monoclinic lithium carbonate, ion: Li, by: vacancy by the learned potential PET-MAD (on structures that it relaxed and DFT didn't) -> Li vacancy migration barrier from a machine-learned potential 0.23 eV, 3D percolation barrier for lithium vacancy hopping, computed with a machine-learning force field (MLFF) 0.33 eV